At the PBEsol level, Ni2GeO4F2 in Pnma, #62 shows a formation energy from the elements of -1.31 eV per atom.